{"formula": "Mg3ZnSi4P8", "sg": "P1, triclinic", "xc": "GGA-PBEsol", "hole mass (harmonic mean over directions) [m_e]": 0.408}
{"formula": "SnSi11", "sg": "Cm, monoclinic", "case": "-0.75% strain applied along the [001] axis", "xc": "LDA", "hole mass (harmonic mean over directions) [m_e]": 0.210}
{"formula": "alpha-GeSe", "sg": "Pnma", "case": "+0.75% uniaxial strain along [001]", "xc": "rSCAN", "hole mass (harmonic mean over directions) [m_e]": 1.038}
{"formula": "Sb3AsSe3", "sg": "R3m", "xc": "r2SCAN+rVV10", "hole mass (harmonic mean over directions) [m_e]": 0.924}